Calculated properties

| Crystal | Symmetry | Case | Theory | Remark | Result |
|---|---|---|---|---|---|
| Al3Ga3N5P | P1 | - | DFT (PBEsol) | - | volume 12.2 Å³ per atom |
| akimotoite (MgSiO3) | R-3 | Cr substituting for Mg, 1 in 8 | DFT (PBEsol) | - | substitution energy 4.13 eV |
| NbSe2Br2 | #12 | 2D slab, 2 monolayers | HSE06+D3 | - | theoretical band gap 2.04 eV |
| Mg2Cr2O7(110) surface | #12 | 9.9 Å thin film | r2SCAN+rVV10 | - | surface energy 0.76 J/m² |
| RbAgGaF6(100) surface | #5 | 8.6 Å thin film | hybrid DFT (HSE06) | - | work function 7.22 eV |
| Mn2Fe4Co | #5 | - | DFT (r2SCAN) | - | density of states within about 0.4 eV of the Fermi level 0.724 states/eV per atom; spin polarisation near the Fermi level -58.38 %; largest spin moment on one atom 3.599 μB |
| Pd2AsTe(11-20) surface | #187 | 9.9 Å thin film | optB86b-vdW | - | work function 4.94 eV |
| gamma-CuTi-type TiAg | - | - | r2SCAN+SOC | doubtful | density of states within about 0.2 eV of the Fermi level 0.494 states/eV per atom; mean Fermi velocity 2.727 10⁵ m/s |
| Cu3Al5 | C2/m | (100) surface, 4.6 Å film | DFT (r2SCAN) | - | mean distance to the nearest neighbour 2.480 Å; distance between the film's outermost nuclei 4.020 Å; shortest distance between two atoms 2.453 Å |
| RhCo2Ni(100) surface | #139 | 5.4 Å thin film | DFT (r2SCAN) | - | mean distance to the nearest neighbour 2.509 Å; distance between the film's outermost nuclei 3.648 Å; shortest distance between two atoms 2.494 Å |
| Ti2Mo2S7Te | #156 | neutral S vacancy (site 4 of 7), calculated in a cell of 36 atoms | r2SCAN+D3(BJ)-ATM | doubtful | net spin moment of the cell 2.364 μB |
| RbCuO | I4/mmm | K substituting for Rb, 1 in 12 | DFT (r2SCAN) | - | lattice constant a 9.455 Å; lattice constant c 5.798 Å; mean distance from the doped site to its 4 nearest neighbours 2.777 Å; change in volume per atom -0.859 % |
| Cd3HgSe4 | #31 | As dopant on a Se site (site 1 of 3), 1-in-16 replacement | DFT (PBEsol) | - | theoretical gap between filled and empty levels 0.000 eV |
| NbW2Mo8 | C2/m | (100) surface, 16.8 Å film | hybrid DFT (HSE06) | - | density of states within about 0.2 eV of the Fermi level 0.516 states/eV per atom |
| Ti4CuGaN2(11-20) surface | #187 | 4.4 Å thin film | DFT (r2SCAN) | - | mean distance to the nearest neighbour 2.123 Å; distance between the film's outermost nuclei 2.875 Å; shortest distance between two atoms 1.920 Å |
| Y8S7 | #139 | neutral Y vacancy (site 1 of 3), in the sulfur-rich limit, using a cell of 30 atoms | r2SCAN+SOC | doubtful: it includes the strain energy of another functional's geometry | formation energy -2.88 eV |